Computed values

ThPb (Fm-3m) by time-dependent LDA -> TDDFT principal electron energy-loss peak position 13.5 eV